First-principles data

crystal	space group	system	method	result
Pd2Si	P63/mmc	at 6 GPa	r2SCAN	change in cell volume -3.086 %
titanium orthosilicate	Cmmm	-1.6% biaxial strain in the (010) plane	HSE06	computed energy band gap 2.59 eV
NbTiN2	P4/mmm	-2.4% biaxial strain in the (001) plane	PBEsol	average volume per atom 9.6 Å³/atom
InGaO3	R3c	+3% biaxial strain in the (0001) plane	CHGNet 0.3.0+D3(BJ) (machine-learned potential)	strain-induced change in total energy 19.24 meV/atom; mean in-plane stress (negative in compression) 9.063 GPa